Calculated properties

crystal  space group  experimental value  functional  calculated band gap [eV]
CaTa3ON5  Ama2  -  HSE06  2.13
tetragonal GeS₂  I4̄2d  GeS2 (phase not stated): band gap 3.4 eV  TASK  3.37
Cr(IO₃)(SeO₃)  P3  -  r2SCAN+U  2.20
LuCuO₂  Pnma  -  an optimally tuned hybrid with spin-orbit coupling  4.07